{"formula": "YTaN2", "sg": "P63/mmc", "xc": "r2SCAN", "Fermi-level density of states g(EF) in the presence of SOC [per eV per atom]": 0.02, "cohesive energy including spin-orbit coupling [eV/atom]": 6.92}
{"formula": "Sr2Pd2Bi", "sg": "Immm", "xc": "r2SCAN+rVV10", "Fermi-level density of states g(EF) in the presence of SOC [per eV per atom]": 0.45}
{"formula": "Hf2Au", "sg": "I4/mmm", "xc": "r2SCAN", "Fermi-level density of states g(EF) in the presence of SOC [per eV per atom]": 0.28}
{"formula": "Na6BaHg2", "sg": "P4/mmm", "xc": "r2SCAN", "Fermi-level density of states g(EF) in the presence of SOC [per eV per atom]": 0.59}
{"formula": "BaSr3Au3", "sg": "Cmcm", "xc": "r2SCAN", "Fermi-level density of states g(EF) in the presence of SOC [per eV per atom]": 0.69}
{"formula": "Mg2CuAu4Sn", "sg": "R-3m", "xc": "r2SCAN", "Fermi-level density of states g(EF) in the presence of SOC [per eV per atom]": 0.27}
{"formula": "Cs2AgSnCl6", "sg": "I4/mmm", "xc": "r2SCAN+rVV10", "Fermi-level density of states g(EF) in the presence of SOC [per eV per atom]": 0.13}
{"formula": "ordered Hf0.625Zr0.375", "sg": "Pmm2", "xc": "r2SCAN", "Fermi-level density of states g(EF) in the presence of SOC [per eV per atom]": 0.70, "cohesive energy including spin-orbit coupling [eV/atom]": 5.85}
{"formula": "La2Ir4GaGe3", "sg": "P-4m2", "xc": "r2SCAN", "Fermi-level density of states g(EF) in the presence of SOC [per eV per atom]": 0.52}
{"formula": "Y4BiN3", "sg": "P63/mmc", "xc": "r2SCAN", "Fermi-level density of states g(EF) in the presence of SOC [per eV per atom]": 0.28}
{"formula": "RhTa3S6", "sg": "P6322", "xc": "r2SCAN", "Fermi-level density of states g(EF) in the presence of SOC [per eV per atom]": 0.35, "cohesive energy including spin-orbit coupling [eV/atom]": 5.67}
{"formula": "Bi6OsO12", "sg": "R-3", "xc": "r2SCAN", "Fermi-level density of states g(EF) in the presence of SOC [per eV per atom]": 0.12}
{"formula": "Sr2CuIO6", "sg": "I4/m", "xc": "r2SCAN", "Fermi-level density of states g(EF) in the presence of SOC [per eV per atom]": 0.10}
{"formula": "Sc2HfCo3", "sg": "P-3m1", "xc": "r2SCAN", "Fermi-level density of states g(EF) in the presence of SOC [per eV per atom]": 0.36, "cohesive energy including spin-orbit coupling [eV/atom]": 5.02}
{"formula": "La4SnSbS2", "sg": "P2/m", "xc": "r2SCAN+rVV10", "Fermi-level density of states g(EF) in the presence of SOC [per eV per atom]": 0.34}
{"formula": "Hf2FeCo2IrAl2", "sg": "P-4m2", "xc": "r2SCAN", "Fermi-level density of states g(EF) in the presence of SOC [per eV per atom]": 0.26, "cohesive energy including spin-orbit coupling [eV/atom]": 5.55}
{"formula": "Hf2ZrPd2", "sg": "P4/mbm", "xc": "r2SCAN", "Fermi-level density of states g(EF) in the presence of SOC [per eV per atom]": 0.78}
{"formula": "Ba2Pt5P", "sg": "I4mm", "xc": "r2SCAN", "Fermi-level density of states g(EF) in the presence of SOC [per eV per atom]": 0.21}
{"formula": "IrInGa2", "sg": "Cmcm", "xc": "r2SCAN", "Fermi-level density of states g(EF) in the presence of SOC [per eV per atom]": 0.29}
{"formula": "Hf2V3Ga", "sg": "R-3m", "xc": "r2SCAN", "Fermi-level density of states g(EF) in the presence of SOC [per eV per atom]": 1.09}
{"formula": "Pd3Ag3Au2", "sg": "Immm", "xc": "r2SCAN", "Fermi-level density of states g(EF) in the presence of SOC [per eV per atom]": 0.27}
{"formula": "Sc2NiPt3Si4", "sg": "P-4m2", "xc": "r2SCAN", "Fermi-level density of states g(EF) in the presence of SOC [per eV per atom]": 0.45, "cohesive energy including spin-orbit coupling [eV/atom]": 5.64}
{"formula": "NbIr6Al5", "sg": "Immm", "xc": "r2SCAN", "Fermi-level density of states g(EF) in the presence of SOC [per eV per atom]": 0.25, "cohesive energy including spin-orbit coupling [eV/atom]": 6.10}
{"formula": "Hf2RhPt", "sg": "Pmc21", "xc": "r2SCAN", "Fermi-level density of states g(EF) in the presence of SOC [per eV per atom]": 0.75, "cohesive energy including spin-orbit coupling [eV/atom]": 6.67}
{"formula": "Ca3Pd7Bi4", "sg": "C2/m", "xc": "r2SCAN", "Fermi-level density of states g(EF) in the presence of SOC [per eV per atom]": 0.39}
{"formula": "Zr2Pd9Au", "sg": "P4/mmm", "xc": "r2SCAN", "Fermi-level density of states g(EF) in the presence of SOC [per eV per atom]": 0.30}
{"formula": "Sr2Rh4InBi3", "sg": "P-4m2", "xc": "r2SCAN", "Fermi-level density of states g(EF) in the presence of SOC [per eV per atom]": 0.64}
{"formula": "TiIrCuZn", "sg": "I-4m2", "xc": "r2SCAN", "Fermi-level density of states g(EF) in the presence of SOC [per eV per atom]": 0.41, "cohesive energy including spin-orbit coupling [eV/atom]": 4.56}
{"formula": "Ni2SnSb", "sg": "Pmmn", "xc": "r2SCAN", "Fermi-level density of states g(EF) in the presence of SOC [per eV per atom]": 0.51}
{"formula": "Ti4AgAu", "sg": "P4/mmm", "xc": "r2SCAN", "Fermi-level density of states g(EF) in the presence of SOC [per eV per atom]": 0.43}
{"formula": "MgHf", "sg": "R-3m", "xc": "r2SCAN", "Fermi-level density of states g(EF) in the presence of SOC [per eV per atom]": 0.54, "cohesive energy including spin-orbit coupling [eV/atom]": 3.83}
{"formula": "RuInSn2", "sg": "Cmcm", "xc": "r2SCAN", "Fermi-level density of states g(EF) in the presence of SOC [per eV per atom]": 0.44}